Calculated properties

1. cubic Ag2AlLi (Fm-3m): DFT (r2SCAN) density 6.68 g/cm³, energy above competing phases -33 meV/atom, cohesive energy 2.95 eV/atom, states at Fermi level 0.26 per eV per atom
2. tetragonal Sr2IrO4 (distrontium iridium tetroxide) (I4/mmm): Meep, on r²SCAN wire-grid extinction ratio at 248 nm 8.8 dB, wire-grid transmittance at 248 nm 72 %
3. orthorhombic NbSi (Pnma): DFT (r2SCAN) shear modulus 102 GPa, Young's modulus 261 GPa
4. La2UTc2 (P4/mbm), (001) surface: r²SCAN+rVV10 (remark: perhaps lowered by a distortion) surface energy 1.45 J/m2
5. rhombohedral OSc4Zr (R-3m): DFT (r2SCAN) volume 19.8 Å³/atom
6. monoclinic vanadium sesquioxide: Boltzmann equation in the hybrid HSE06 (remark: without scattering by spins) ratio of the best direction's lattice thermal conductivity to the worst's at 300 K by the Boltzmann equation in HSE06 1.12, lattice thermal conductivity in its worst direction at 300 K by the Boltzmann equation in HSE06 20.89 W/(m K), mean lattice thermal conductivity at 300 K by the Boltzmann equation in HSE06 22.04 W/(m K)
7. Ta3Sb (Pm-3n), (211) surface: DFT (r2SCAN) work function 3.82 eV
8. hexagonal Ag3Al2Ba (P6/mmm): r²SCAN+rVV10 net magnetic moment 0.00 μB/atom
9. tetragonal SbSe3Y4 (I4/mmm), wavelength: 633, thickness: 10: DFT (PBEsol) least plasma energy over polarisations 4.80 eV, ratio of the second-greatest to the greatest of the three principal plasma energies 1, width of the clear window above the lowest plasmon 0.00 eV, reflectance at 633 nm 16 %, plasmonic quality −ε1/ε2 at 633 nm 0.00, lightness L* 51
10. SrCaCrNbO6 (Pc): r²SCAN+U energy given off in reacting with ice 0.04 eV per molecule
11. trigonal Ni15O24Ti4 (P-3m1): r²SCAN+U free path beyond which half of the heat is carried at 300 K by the Boltzmann equation in r2SCAN+U 137.0 nm, share of the heat-carrying phonons' scattering that is by four-phonon collisions at 300 K by the Boltzmann equation in r2SCAN+U 3.1 %
12. LaZn5 (P6/mmm): DFT (r2SCAN) phonon-limited resistivity at 300 K along the best direction in r2SCAN, with any correction for spin-orbit coupling 22.32 μΩ cm
13. cubic Al3As4In (P-43m): HSEsol net magnetic moment 0.00 μB/atom
14. orthorhombic CaIrSn2 (Cmcm): optB86b-vdW formation energy -0.60 eV/atom
15. tetragonal Ag3PSe4 (I-42m): hybrid DFT (HSE06) computed least direct gap 1.38 eV
16. orthorhombic BeHg2Te3 (Cmc21): r²SCAN's bands fitted to HSE06's (with spin-orbit coupling) band gap of the bands used, in HSE06 with spin-orbit coupling 0.93 eV
17. monoclinic AgClF (P21/c): hybrid DFT (HSE06) computed least direct gap 1.97 eV, density 3.30 g/cm³, energy above competing phases 49 meV/atom
18. monoclinic O9Sb4Zn (P2/c): r²SCAN, Reuss's bound at 300 K Reuss bulk modulus at 300 K by r2SCAN 84.9 GPa
19. orthorhombic CuSe2 (copper diselenide) (Pnnm): DFT (r2SCAN) shear modulus 28 GPa, Young's modulus 74 GPa
20. tetragonal CrMg30O32V (P4/mmm): r²SCAN+U formation energy -2.97 eV/atom
21. monoclinic Ca2Ni3O8 (C2/m): DFT (r2SCAN) lattice thermal conductivity along a at 300 K by the Boltzmann equation in r2SCAN 14.84 W/(m K), lattice thermal conductivity along b at 300 K by the Boltzmann equation in r2SCAN 20.66 W/(m K), lattice thermal conductivity along c at 300 K by the Boltzmann equation in r2SCAN 23.01 W/(m K), free path beyond which half of the heat is carried at 300 K by the Boltzmann equation in r2SCAN 71.0 nm, mean lattice thermal conductivity with one isotope of each element at 300 K by the Boltzmann equation in r2SCAN 19.80 W/(m K), share of the heat-carrying phonons' scattering that is by four-phonon collisions at 300 K by the Boltzmann equation in r2SCAN 2.5 %
22. rhombohedral HgSTeZn (R3m): DFT (r2SCAN) density 6.51 g/cm³, energy above competing phases 156 meV/atom, cohesive energy 2.22 eV/atom
23. orthorhombic IrOTi3 (Cmcm): DFT (r2SCAN) ratio of the second-greatest to the greatest of the three principal plasma energies 0.91, share of sunlight that a flat surface absorbs 43 %, transmittance of daylight through a film 10 nm thick 22 %, plasmonic quality −ε1/ε2 at 633 nm 0.00, reflectance at 633 nm 54 %, contrast of the reflectance between polarisations at 633 nm 5 points
24. trigonal BaCl6Mg2 (P-31m), (10-11) surface: DFT (r2SCAN) surface energy 0.25 J/m2
25. BaAg2O4 (I41/a): Boltzmann equation in r²SCAN+U share of the lattice thermal conductivity that is tunnelling between modes at 300 K by the Boltzmann equation in r2SCAN+U 2.70 %, ratio of the best direction's lattice thermal conductivity to the worst's at 300 K by the Boltzmann equation in r2SCAN+U 1.07, lattice thermal conductivity in its worst direction at 300 K by the Boltzmann equation in r2SCAN+U 9.47 W/(m K), mean width of the phonons, as a share of their frequency, in r2SCAN+U at 300 K 1.6 %, mean lattice thermal conductivity in r2SCAN+U at 300 K 9.67 W/(m K)
26. monoclinic CuTa2Te4 (Pm): r²SCAN, for the best-conducting or the mean polarisation (remark: above a zero of ε1 at 1.64 eV that is too damped to count) energy of the lowest plasmon for the best-conducting or the mean polarisation 18.44 eV
27. tetragonal CdMgTe2 (I-42d), temperature: 300: DFT (r2SCAN) lattice thermal conductivity in its best direction at 300 K by the Boltzmann equation in r2SCAN 5.09 W/(m K), mean lattice thermal conductivity with one isotope of each element at 300 K by the Boltzmann equation in r2SCAN 5.18 W/(m K), share of the heat-carrying phonons' scattering that is by four-phonon collisions at 300 K by the Boltzmann equation in r2SCAN 20.1 %, free path beyond which half of the heat is carried at 300 K by the Boltzmann equation in r2SCAN 194.0 nm, lattice thermal conductivity along a at 300 K by the Boltzmann equation in r2SCAN 5.08 W/(m K), lattice thermal conductivity along b at 300 K by the Boltzmann equation in r2SCAN 5.08 W/(m K)
28. tetragonal Ge2O6Ti (P42/mnm): r²SCANh formation energy -2.31 eV/atom
29. cubic CoSbS (cobalt antimony sulfide) (P213): r²SCAN+rVV10 formation energy -0.39 eV/atom
30. La5Si2Te2 (Cmce): DFT (r2SCAN) volume 30.3 Å³/atom
31. I-copper(I) tetrathiomolybdate: r²SCAN+rVV10 bulk modulus 33 GPa
32. Sm3WO6Cl3 (P63/m): the Bethe-Salpeter equation (on r²SCAN's bands) binding energy of the lowest singlet exciton by the Bethe-Salpeter equation 0.863 eV, height of the lowest singlet exciton above the lowest triplet 294.0 meV, best-polarised oscillator strength of the first bright exciton 1.4 per nm³, total oscillator strength of the first bright exciton 0.47 per nm³, separation of the lowest singlet from the first that isn't dark 11 meV, height of the first bright exciton above the lowest singlet 11 meV